Calculated properties

Within HSE06 at r²SCAN's lattice, Ga on Si's site next to interstitial O in zinc-blende SiGe [F-43m] (an ordered alloy, charge -1, Cs symmetry) is found to have a bond length r(O–Si) at the defect centre (64-site cell, one-point Brillouin-zone sampling) of 1.605 Å.
A surface O atom (bonded to Si, and to Mn of the adsorbate; 0.4 Å below the adsorbate-free surface's top heavy atom) beside the adsorbed product of the step O-Mn(EtCp)* + H2O → O-Mn(OH)* + EtCpH (earlier: Mn(EtCp)2 binds at O-H and loses EtCp as EtCpH) on low-cristobalite SiO2 (101) facet terminated by single silanols at 4.9/nm² (surface coverage 0.61 nm⁻²) was studied in r²SCAN+rVV10 (remark: the product may have lower forms), where its d(O–Si) equals 1.59 Å and its length of the O-Mn bond to the adsorbed species equals 1.87 Å.
A surface O atom (bonded to Si, and to W of the adsorbate; 1.1 Å below the adsorbate-free surface's top heavy atom) beside intact adsorbed WF6 on amorphous Si2N2O slab with 1.7 NH2/nm², 3.4 OH/nm² and 3.4 NH/nm² on its surface (surface coverage 0.85 nm⁻²) was studied in r²SCAN+rVV10 (remark: one small patch, and a learned potential made the glass; the surface is metastable, as it has a lower form; a bond of the surface opens), where its d(O–Si) equals 1.64 Å and its length of the O-W bond to the adsorbed species equals 1.85 Å.